{"compound": "Sn3SbSe6", "space_group": "P21/m", "method": "r2SCAN+rVV10", "magnetic moment [μB/atom]": 0.00}